We ran r²SCAN on CaAuSi (P-6m2) and found that its wavelength of the reflectance dip is 570 nm and its R at the reflectance dip is 47 %.